First-principles data

Crystal	Symmetry	System	Theory	Voronoi spin population of the atom [electrons]
monoclinic HfO2	P21/c	La on Hf's site next to interstitial Cu, charge +1, spin 1/2, about C1 symmetry, nucleus: La with 7 O at 2.23 to 2.46 Å, part of the defect, 3.07 Å from the atom with the most spin	r2SCAN on HSE06 geometries	-0.002